the gas-phase reaction Al(NiPr2)3 → AlH(NiPr2)2 + iPrN=CMe2 / PBE0-D3(BJ) (remark: not checked against measurements) / enthalpy of activation at 298 K (one step) 133.1 kJ/mol / entropy change from reactants to transition state at 298 K and 1 bar, one step -14 J/(mol K)
gas-phase reaction SiMe2Cl2 + H2O → SiMe2Cl(OH) + HCl / ωB97M-V//PBE0-D3(BJ) (remark: not checked against measurements; the barrier from the reactants' complex may be much higher) / ΔH^‡ at 298 K for one step, referenced to isolated reactants 61.9 kJ/mol / activation Gibbs energy ΔG‡ at 298 K and 1 bar for a single step, with separated reactants as the zero of energy 106 kJ/mol / activation Gibbs energy ΔG‡ at 500 K and 1 bar for a single step, with separated reactants as the zero of energy 137 kJ/mol / activation Gibbs energy ΔG‡ at 700 K and 1 bar for a single step, with separated reactants as the zero of energy 169 kJ/mol